formula, symmetry, case, functional, remark, result
a single W adatom on bare GaN(10-10), -, -, r²SCAN+rVV10, "this method missed its lab check on metal adatoms; a lower site may have been missed; functionals disagree on its spin; one such structure, met by chance", "adsorption energy from the free atom, once it has entered or rearranged the surface -4.755 eV"
MnP-type nickel monosilicide, Pnma, "phosphorus–vacancy pair moving on the silicon sublattice, path: the lowest for long-range travel", r2SCAN, not checked against measurements, migration barrier 1.49 eV
Y on N's site in free-standing monolayer h-BN, -, -, dielectric-dependent range-separated hybrid r²SCAN, the conduction band edge is a weakly bound state; such values missed their lab check, transition level below conduction band (+2/+1) 7.00 eV
gas-phase reaction BH3(PH3) → BH3 + PH3, -, -, ωB97M-V//PBE0-D3(BJ) in PySCF, this method missed its lab check, bond dissociation enthalpy at 298 K 94.9 kJ/mol
low-density amorphous structure of InGaZnO4 at 5.53 grams per cubic centimetre, -, "O atom (bonded to 2 In and 1 Ga at 1.86 to 2.14 Å), pristine, quenched model 6", r²SCAN with semicore states, such values missed their lab check; a learned potential made the glass, quadrupole coupling C_Q of ¹⁷O 4.79 MHz
reaction of H3O⁺(aq) with the Ta2O5 model cluster TaO(OH)2-OTaO(OH)2 that hydrolyzes the Ta–O bond, -, "hydrolytic pathway, 1 M etchant, 3 added explicit waters", LC-ωPBE-D3(BJ)/SMD//B3LYP-D4, "this method missed its lab check; the change with temperature is unreliable; the metal has fewer neighbors than in many solids, so may react far more easily than its film; the metal may hold too few waters; ωB97M-V's barriers on metals are below measured ones; forms with a further bridge, which can be much lower, were left out", "log10 of the Eyring rate per bond in s⁻¹ (80 °C, 1 mol/L of etchant) 1.2; log10 of the Eyring rate per bond in s⁻¹ (160 °C, 1 mol/L of etchant) 3.2"
amorphous HfO2 film surface with an areal OH density of 6.7/nm², -, "reaction O-H* + Ru(tmm)(CO)3 → O-Ru(CO)3(tmm·H)* (Ru(tmm)(CO)3 = tricarbonyl(trimethylenemethane)ruthenium) at a full inhibitor layer of butanethiol (bound by BuSH + OH* → C4H9S* + H2O; 3.3 per nm²), in-plane cell area 1.19 nm²", r²SCAN+rVV10, "not checked against measurements; from a constrained structure, not a true saddle; one patch of a glass that a learned potential made; the true top may be higher", "transition-state energy (relative to the separated reactants) 1.81 eV; activation barrier (from the adsorbed state) 2.51 eV; shift of the transition-state energy by the inhibitor (inhibited less uninhibited surface, each at its best site) 1.51 eV"
Se(OH)2⁺ formation from gas-phase SeO(OH)2 (e⁻ + SeO(OH)2 → Se(OH)2⁺ + O + 2e⁻), -, -, r²SCAN-D4//ωB97X-D3(BJ), not checked against measurements, thermochemical threshold energy at 0 K 12.90 eV